{"formula": "ScAgGa", "sg": "No. 38", "xc": "PBEsol", "average volume per atom [A^3/atom]": 17.9}
{"formula": "Li2PdSb", "sg": "No. 216", "xc": "rev-vdW-DF2", "average volume per atom [A^3/atom]": 16.6}
{"formula": "ordered Ba0.5Sr0.5NiO3", "sg": "No. 225", "xc": "PET-OMat-S (machine-learned potential)", "average volume per atom [A^3/atom]": 12.6}
{"formula": "AlB2N3", "sg": "No. 119", "case": "under 6 GPa pressure", "xc": "optPBE-vdW", "average volume per atom [A^3/atom]": 7.3}
{"formula": "Cu2NiIn", "sg": "P4/mmm", "xc": "r2SCAN", "average volume per atom [A^3/atom]": 13.3}
{"formula": "AgHg2AlTe4", "sg": "No. 121", "case": "under 1.5 GPa pressure", "xc": "r2SCAN", "average volume per atom [A^3/atom]": 32.0}
{"formula": "CaAl2Si2-type BaCd2As2", "sg": "No. 164", "case": "under 1 GPa pressure", "xc": "r2SCAN", "average volume per atom [A^3/atom]": 27.2}
{"formula": "K4Na2Li2TeSe3", "sg": "Fmm2", "xc": "r2SCAN", "average volume per atom [A^3/atom]": 28.3}
{"formula": "Li6PO5Cl", "sg": "No. 216", "xc": "r2SCAN+D4", "average volume per atom [A^3/atom]": 10.5}
{"formula": "Ba2SrNP", "sg": "No. 123", "xc": "r2SCAN", "average volume per atom [A^3/atom]": 29.4}
{"formula": "AlTe", "sg": "C2/m", "xc": "rMS-RPBEl", "average volume per atom [A^3/atom]": 24.7}
{"formula": "Pb3Sn2HgTe6", "sg": "C2/m", "xc": "MACE-MPA-0 (machine-learned potential)", "average volume per atom [A^3/atom]": 33.4}